Calculated properties

With TASK, we obtain for N_O near the a-Al2O3/a-InGa3Zn2O8 interface (2.5 Å deep in the a-InGa3Zn2O8 layer measured from interface 1, bonded to 2 Ga and 2 Zn) (remark: one site in one model; a metastable level in HSE06; the glass itself may hold the carrier; includes a wider rearrangement of the stack; not converged with the cell's size; an unsure charge correction; the same calculation in HSE06 missed its lab check) a (+5/+4) charge transition level above the a-InGa3Zn2O8 VBM of 2.40 eV and a (+4/+3) charge transition level above the a-InGa3Zn2O8 VBM of 0.51 eV.